Computed values

Calculations on a neutral molybdenum vacancy (V_Mo) (site 2 of 3) in Mo₃WS₈ [Pmm2, No. 25] (24-atom cell) with PBE+D3(BJ) yield a mean outward shift of the defect site's first shell of neighbours of -0.016 Å and a largest shift of a host atom of 0.029 Å.
Calculations on a neutral Te-on-Pt antisite (next to 2 S and 4 Se) in Pt3TeSSe4 [Cm] (27-atom cell) with r2SCAN+D3(BJ) yield a mean outward shift of the defect site's first shell of neighbours of 0.220 Å and a largest shift of a host atom of 0.329 Å.
Calculations on a neutral palladium-on-tellurium antisite defect (Pd_Te) in Pd₂TeSe₃ [P2₁, No. 4] (24-atom cell) with DFT (PBE) yield a mean outward shift of the defect site's first shell of neighbours of -0.291 Å and a largest shift of a host atom of 0.937 Å.
Calculations on a neutral nitrogen vacancy (V_N) (site 2 of 8) in SnGe₃Si₂N₈ [Pm, No. 6] (28-atom cell) with DFT (PBEsol) yield a mean outward shift of the defect site's first shell of neighbours of -0.129 Å and a largest shift of a host atom of 0.627 Å.
With DFT (PBEsol), we obtain for a neutral cadmium-on-tin antisite defect (Cd_Sn) in SnZnCdO₄ [Imma, No. 74] (28-atom cell) a mean outward shift of the defect site's first shell of neighbours of 0.154 Å and a largest shift of a host atom of 0.189 Å.
With DFT (PBEsol), we obtain for a neutral fluorine vacancy (V_F) in rutile magnesium fluoride (24-atom cell) a mean outward shift of the defect site's first shell of neighbours of 0.006 Å and a largest shift of a host atom of 0.020 Å.
Calculations on a neutral titanium vacancy (V_Ti) in titanium carbide [P6₃/mmc, No. 194] (32-atom cell) with DFT (r2SCAN) yield a mean outward shift of the defect site's first shell of neighbours of 0.107 Å and a largest shift of a host atom of 0.124 Å.
Calculations on a neutral indium vacancy (V_In) (site 5 of 7) in GaIn₇N₈ [P3m1, No. 156] (48-atom cell) with DFT (PBEsol) yield a mean outward shift of the defect site's first shell of neighbours of 0.209 Å and a largest shift of a host atom of 0.271 Å.
Calculations on a neutral Cl vacancy (next to 3 W) in WMoP2Cl2 [P3m1] (under +2.25% of biaxial strain in the (0001) plane, 24-atom cell) with PBE+D3(BJ) yield a mean outward shift of the defect site's first shell of neighbours of -0.047 Å and a largest shift of a host atom of 0.104 Å.
With DFT (r2SCAN), we obtain for a neutral titanium vacancy (V_Ti) (site 1 of 3) in IrTi₃Si₄ [Pm, No. 6] (32-atom cell) a mean outward shift of the defect site's first shell of neighbours of -0.135 Å and a largest shift of a host atom of 0.230 Å.
Calculations on a neutral indium vacancy (V_In) (next to 1 As and 3 Sb) in Ga₂In₃As₃Sb₂ [Cm, No. 8] (30-atom cell) with DFT (r2SCAN) yield a mean outward shift of the defect site's first shell of neighbours of -0.503 Å and a largest shift of a host atom of 0.614 Å.
Calculations on a neutral iridium vacancy (V_Ir) in rutile iridium oxide (24-atom cell) with DFT (PBE) yield a mean outward shift of the defect site's first shell of neighbours of 0.105 Å and a largest shift of a host atom of 0.143 Å.
Calculations on a neutral zinc-on-tin antisite defect (Zn_Sn) in zinc tin nitride [P6̄m2, No. 187] (32-atom cell) with DFT (PBEsol) yield a mean outward shift of the defect site's first shell of neighbours of 0.031 Å and a largest shift of a host atom of 0.145 Å.
Calculations on a neutral antimony-on-indium antisite defect (Sb_In) in In₃Sb [Pm3̄m, No. 221] (32-atom cell) with DFT-LDA yield a mean outward shift of the defect site's first shell of neighbours of 0.000 Å and a largest shift of a host atom of 0.056 Å.
With DFT (PBE), we obtain for a neutral Mo vacancy in Ta2WMoN4 [P-6m2] (32-atom cell) a mean outward shift of the defect site's first shell of neighbours of 0.046 Å and a largest shift of a host atom of 0.220 Å.
With DFT (PBEsol), we obtain for a neutral Cu vacancy (site 4 of 4) in AgCu7O4 [P2/m] (24-atom cell) a mean outward shift of the defect site's first shell of neighbours of -0.161 Å and a largest shift of a host atom of 0.163 Å.
Calculations on a neutral Y-on-In antisite in Y3InN4 [Pmmm] (32-atom cell) with DFT (PBEsol) yield a mean outward shift of the defect site's first shell of neighbours of -0.016 Å and a largest shift of a host atom of 0.054 Å.
Calculations on a neutral arsenic vacancy (V_As) (next to 1 Al) in AlBa₃As₃ [Cmce, No. 64] (28-atom cell) with DFT (PBE) yield a mean outward shift of the defect site's first shell of neighbours of -0.022 Å and a largest shift of a host atom of 0.160 Å.
With DFT (PBEsol), we obtain for a neutral In vacancy in Ag9In2Sn [P2/m] (24-atom cell) a mean outward shift of the defect site's first shell of neighbours of -0.049 Å and a largest shift of a host atom of 0.080 Å.
With DFT (PBEsol), we obtain for a neutral zinc-on-magnesium antisite defect (Zn_Mg) (site 1 of 2) in ZnCdMgO₃ [P3m1, No. 156] (36-atom cell) a mean outward shift of the defect site's first shell of neighbours of 0.010 Å and a largest shift of a host atom of 0.028 Å.
Calculations on a neutral arsenic vacancy (V_As) in cristobalite-type boron arsenate [I4̄, No. 82] (30-atom cell) with DFT (r2SCAN) yield a mean outward shift of the defect site's first shell of neighbours of -0.297 Å and a largest shift of a host atom of 1.015 Å.
Calculations on a neutral C vacancy (site 2 of 4) in Hf7ZrC8 [P4/mmm] (32-atom cell) with DFT (PBE) yield a mean outward shift of the defect site's first shell of neighbours of 0.071 Å and a largest shift of a host atom of 0.073 Å.
Calculations on a neutral boron vacancy (V_B) (next to 6 B) in rhombohedral boron carbide [R3̄m, No. 166] (30-atom cell) with DFT (PBEsol) yield a mean outward shift of the defect site's first shell of neighbours of 0.040 Å and a largest shift of a host atom of 0.166 Å.
Calculations on a neutral nitrogen vacancy (V_N) in ZrHfCN [R3m, No. 160] (28-atom cell) with DFT (PBEsol) yield a mean outward shift of the defect site's first shell of neighbours of 0.063 Å and a largest shift of a host atom of 0.067 Å.